DD-r²SCAN predicts that the carbon-boron pair (CN–BSi) in sinoite (disilicon dinitride oxide) (most stable configuration of each charge state) (remark: the supercell may bias an open shell's anisotropy; not checked against measurements) has a lowest principal value of the elastic dipole tensor for q = -1, EF = E_VBM (positive = expansive) of -3.2 eV, an intermediate principal value of the elastic dipole tensor (positive = expansive) for charge state -1, Fermi level at the VBM of -1.3 eV and a largest principal value of the elastic dipole tensor in charge state -1 with the Fermi level at the VBM (positive for lattice expansion) of 0.9 eV.
ωB97M-V/SMD//B3LYP-D4 predicts that the first intermediate in the aqueous cleavage of the Si-O bond of SiF3-OGa(OH)2(H2O) (a cluster model of a silicate of Ga) by F⁻ (3 further explicit waters, etchant at 1 mol/L, associative path; at this point: adduct) has a Wiberg bond order (WBO) of the silicon–oxygen bond to the leaving group of 0.76, an IAO charge on the central Si atom of 2.03 e and a leaving-oxygen IAO charge of -1.01 e.
RPBE//rev-vdW-DF2 predicts that bond scission in Co(CH2CHCH2)(CO)3* to give Co(CO)3* and CH2CHCH2* on Si-terminated CoSi2(111) with a pre-existing H adlayer of 8.1 atoms per nm² (in-plane cell area 1.49 nm²) (remark: the layer has a lower arrangement that the search missed; a lower path may have been missed; the reactant is unbound in this method, so this means little) has an activation barrier relative to the adsorbed reactant of 0.36 eV.
PBEsol ΔSCF on r²SCAN+rVV10 geometries gives a Cl atom (bonded to Si, and to Ga of the surface; Cl-Si 2.13 Å, Cl-surface Ga 2.53 Å; one of 2 alike) of intact adsorbed Si2Cl6 on clean GaN(10-10) slab (1.01 nm⁻² coverage) (remark: its lab check passed, but had no case like this; partly dissociated, with a bond stretched by over 18%; at best metastable, as a reacted form is lower) a Cl 2p3/2 BE (vs. E_vac of the adsorbate-free surface, one-point calibration to experiment) of 205.30 eV.
LAK on r²SCAN geometries gives an O atom (bonded to 2 In, 1 Ga and 1 Zn; 3.65 Å from the defect) at an O vacancy (charge +2; the missing O was bonded to 2 In and 1 Ga; nearest metals In at 2.5 Å, Ga at 2.6 Å, In at 2.6 Å, In at 3.2 Å and In at 3.5 Å) in amorphous phase of In-Ga-Zn-O with 4:1:1 cation stoichiometry (remark: such values missed their lab check; a learned potential made the glass; the sign means little, as η is near 1) a C_Q(¹⁷O) of -1.66 MHz.
r²SCAN predicts that the hydrogen-zinc pair (H_i–Zn_Al) in sapphire (alumina) (total magnetic moment 0 μB for q = 0 and 1 μB for q = -1, metastable configuration at q = -1) (remark: one charge is never the lowest (negative U); other motions may carry the capture; one vibration describes it poorly; from an extrapolated curve; such barriers missed their lab check, and real ones can be far lower) has a nonradiative hole capture barrier in the Marcus approximation, charge state -1 before capture of 0.20 eV.
r²SCAN-D4/SMD//B3LYP-D4 predicts that NH3-promoted Si–N hydrolysis of the silicon nitride model cluster Si(NH2)2F-N(SiH3)2 in water (with 3 extra explicit water molecules and 1 M etchant, via an associative route other than the lowest route identified) (remark: this method missed its lab check; ωB97M-V's Si-N barriers are far below those from measured etch rates) has a free energy of activation ΔG_act (25 °C, max. rise from reactants or any prior minimum) of 64.1 kJ/mol.
HISS gives Al_Si near the SiO2/Al0.25Ga0.75N polar-face interfaces (Al0.25Ga0.75N(0001) metal face/a-SiO2 interface 1, 5.9 Å into the SiO2, at a site bonded to 4 O) (remark: one site in one model; involves a charge at which the stack's own anions bond to each other; the same calculation in HSE06 missed its lab check) an ε(+1/0) − E_VBM, Al0.25Ga0.75N of 0.58 eV.
r²SCAN gives vacancy-mediated migration of cadmium in ruthenium monosilicide (RuSi) (Pm-3m, No. 221) (replacing silicon, with a silicon-site vacancy as its partner) a Q_Bader(Cd), lowest-energy state of 0.36 e, a magnetic moment of the cadmium atom in the minimum-energy configuration of 0 μ_B, a defect relaxation volume in the ground state of 1.5 Å3, a minimum Cd-Ru distance in the ground state of 2.61 Å and a minimum Cd-Si distance in the ground state of 2.91 Å.
transition-state theory on HSE06-D3(BJ)//r²SCAN+rVV10 gives the etch step (*Ge)SiF3 + H2O(g) → *GeH + SiF3(OH)(g) (H2O breaking the last Si-Ge back bond) on Ge(111), with one H on each top Ge atom (1.25 nm² cell) (remark: r2SCAN+rVV10 missed its lab check on barriers) a log base 10 of the number of barrier crossings per second per open site from the gas at 25 °C and 1 Torr of -18.5, a log base 10 of the number of barrier crossings per second per open site from the gas at 250 °C and 1 Torr of -9.6, a log base 10 of the number of barrier crossings per second per open site from the gas at 600 °C and 1 Torr of -4.7 and a log₁₀ of the surface reaction rate constant k (s⁻¹) from the adsorbed state at 25 °C of -11.1.
rev-vdW-DF2 gives SiHCl2 adsorbed on silicon-terminated NbSi2(10-12) after deposition of 13.7 at./nm² of silicon (in-plane cell area 1.53 nm²) (remark: the surface itself rearranges; the layer has a lower arrangement that the search missed) a shortest Si(adsorbate)–Si(surface) bond length of 2.34 Å, an intramolecular Cl–Si bond length of the adsorbed species of 2.08 Å and an intramolecular Si–H bond length of the adsorbed species of 1.49 Å.
ωB97X-D3(BJ) gives the reactant-side complex (gas-phase ligand exchange, ScHCl2 + SiH4 → ScH2Cl + SiH3Cl) (spin singlet) a silicon–chlorine distance for the bond that the reaction forms of 4.09 Å and a Mayer bond index of the Si-Cl bond that the reaction creates of 0.00.
HSE gives As on Ga's site near the interface of Al2O3 on In0.5Ga0.5As(110) (5.0 Å into the In0.5Ga0.5As from interface 2, the lower (110) face of In0.5Ga0.5As against Al2O3, at a site bonded to 4 As) (remark: one site in one model) a net spin moment, q = +1 of 1 μ_B, a minimum bond length at the As atom (As–As bond), charge state +1 of 2.542 Å, an IAO atomic charge of As for the defect in charge state +1 of 0.25 e and a Hirshfeld spin population of the most spin-polarized atom, As, charge state +1 of 0.18 μ_B.
HISS predicts that interstitial H in a non-crystalline Ga-Sn-Zn mixed oxide (Ga:Sn:Zn = 1:2:4 by moles of metal) (site mean) (remark: a learned potential made the glass; not checked against measurements; a larger cell would probably lower r2SCAN's barrier at some sites) has an Ea,min of the single hop from H on metal to hydroxyl, q = -1 of 1.15 eV.
DD-RSH-CAM gives substitutional potassium on the zirconium site (KZr) in HZO (HfZrO4) (P-1, No. 2) (alloy with an ordered atomic arrangement) a (+/0) CTL above the VBM of 1.70 eV, a donor ionization energy (+/0) of 4.82 eV, an acceptor ionization energy (0/-) of 2.13 eV and a (0/-) CTL below the CBM of 4.40 eV.
r²SCAN + T-matrix and Boltzmann transport gives interstitial C in β-Ga2O3 (C2/m) (charge +4, no free-carrier scattering, 1e20 defects/cm³, averaged over directions) (remark: this method missed its lab check on dopants that give free carriers; the defect's scattering is probably a little low) a κph at 300 K for a 20 nm phonon-boundary scattering length of 4.20 W/m·K, a κph at 300 K for a 100 nm phonon-boundary scattering length of 5.75 W/m·K and a κph at 300 K for a 1000 nm phonon-boundary scattering length of 7.62 W/m·K.